First-principles data

Ga4AsSb3 (R3m), +3% biaxial strain in the (0001) plane by DFT-PBEsol -> atomic volume 28 A^3/atom